{"compound": "rhombohedral Ba4BiO6", "space_group": "R-3c, rhombohedral", "method": "DFT (r2SCAN)", "per cent change in a-axis length for a unit-cell volume change of 1 per cent": 0.39, "percentage lattice strain Δc/c at 1% volume dilatation": 0.21}
{"compound": "orthorhombic BaCuSTe2Y", "space_group": "Cmcm, orthorhombic", "method": "r2SCAN+rVV10 and r2SCAN", "vibrational frequency with the highest IR intensity [1/cm]": 234, "absolute infrared intensity of the most intense band [km/mol]": 459, "total integrated IR intensity [km/mol]": 1578, "maximum polar LO phonon wavenumber [1/cm]": 275}
{"compound": "cubic As3In4P", "space_group": "P-43m, cubic", "method": "r2SCAN+rVV10 and r2SCAN", "average longitudinal optical (LO) phonon energy [meV]": 32}
{"compound": "TaO2", "space_group": "Pbca", "method": "DFT (r2SCAN)", "remark": "may be too low, without LO-TO splitting", "highest phonon frequency ω_max [1/cm]": 790}